crystal; space group; functional; remark; net magnetization [μB/atom]
NaMo6Se2S6; R-3, rhombohedral; DFT (r2SCAN); the magnetic order is undecided; 0.08
BaRu2Sb2; I4/mmm; r2SCAN+rVV10; -; 0.00
Eu2RuGe (europium ruthenium germanide); Amm2, orthorhombic; DFT (r2SCAN); -; 3.50
Mg2VB6 (magnesium vanadium boride); R-3m, rhombohedral; DFT (PBE); -; 0.00